Simulation summary

RbCrSnSe4 in Pm, Bi substituting for Sn, 1 in 4
functional: r2SCAN meta-GGA
a-axis lattice constant: 6.589 Å
b-axis lattice constant: 3.867 Å
unit-cell edge length c: 8.553 Å
mean distance between the dopant and its 6 nearest neighbours: 2.833 Å
atomic volume change ΔΩ/Ω_0: 1.180 %

IrNbMg₂ in F-43m
functional: r2SCAN meta-GGA
a-axis lattice constant: 6.398 Å